Simulation summary

Q: What does RPBE at r²SCAN's lattice give for the (Al_Si + O_i) complex in c-Si (charge -1, C1 but nearly Cs symmetry, local vibrational mode: the highest of 2, an asymmetric Si-O-Al stretch)?
A: The vibrational wavenumber in the harmonic approximation using a cell with 64 sites and a single k point is 1032 cm-1.